When an interfacial Ge dangling bond (Si₂Ge back-bonds) at SiO₂ on unstrained Si₀.₅Ge₀.₅(001) (0.9 Å into the Si0.5Ge0.5 from interface 1, total charge 0, reaction: Ge• + H2 → Ge-H + H) is calculated with DFT (r2SCAN) (remark: one path at one site in one model; the same calculation in HSE06 missed its lab check), the total-energy change from separated reactants to separated products is 1.37 eV.

We ran hybrid DFT (HSE06) on a Si dangling bond (backed by three Si, a centre of the Pb family) near the interface of Si(110) surface covered with SiO₂ (0.9 Å into the Si from interface 1, total charge 0, reaction: Si• + HF → Si-F + H) (remark: one path at one site in one model; not checked against measurements) and found that its total-energy change from separated reactants to separated products is 0.33 eV.

When a trivalent germanium defect bonded to three oxygen atoms near the boundary between nitrided GeO₂ and (001) germanium (5.1 Å into the amorphous GeO2 from interface 1, total charge 0, reaction: Ge• + HF → Ge-F + H) is calculated with RPBE (remark: one path at one site in one model; not checked against measurements), the total-energy change from separated reactants to separated products is 1.12 eV.

When a Ga dangling bond (backed by three As) near the interface of Al2O3 on In0.5Ga0.5As(110) (0.8 Å into the In0.5Ga0.5As from interface 2, the lower (110) face of In0.5Ga0.5As against Al2O3, total charge 0, reaction: Ga• + H2 → Ga-H + H) is calculated with HISS (remark: one path at one site in one model; may include a change elsewhere in the stack; not checked against measurements), the total-energy change from separated reactants to separated products is 1.40 eV.